## B4 zinc oxide, hydrogen–copper defect pair (Hᵢ–Cu(Zn)), spin magnetic moments of 1 and 0 μB in charge states +1 and 0, respectively
HSE06 results
transition level above valence band (+1/0): 1.73 eV
transition level below conduction band (+1/0): 0.81 eV